Simulation summary

With HSEsol, we obtain for neutral Ru_i in SrRuP in P4/nmm (24-atom cell) a density of states within about 0.4 eV of the Fermi level of 0.415 states/eV per atom.